Calculated properties

Task: estimate the r2SCAN meta-GGA result for Li2Fe12P7 (space group P-6) (remark: the magnetic order is undecided).
Answer: largest atomic moment 2.69 μB, magnetisation 0.00 T, size of the spin polarisation at Fermi level 0.00 % and lead of parallel spins over the best other order -38 meV per magnetic atom

Task: estimate the r2SCAN meta-GGA result for Ti₂MoTl intermetallic (space group P4/mmm, No. 123) (remark: the magnetic order is undecided).
Answer: largest atomic moment 0.18 μB, magnetisation 0.00 T, size of the spin polarisation at Fermi level 0.00 % and lead of parallel spins over the best other order -2 meV per magnetic atom

Task: estimate the r2SCAN meta-GGA result for MnFe6Ge6 (space group P6/mmm).
Answer: largest atomic moment 3.96 μB, magnetisation 1.13 T, size of the spin polarisation at Fermi level 13 % and lead of parallel spins over the best other order 7 meV per magnetic atom

Q: What does r2SCAN meta-GGA give for Fe₃Zn₄ intermetallic (space group P6₃/m, No. 176)?
A: The largest atomic moment is 2.76 μB, the magnetisation is 1.02 T, the size of the spin polarisation at Fermi level is 19 % and the lead of parallel spins over the best other order is 58 meV per magnetic atom.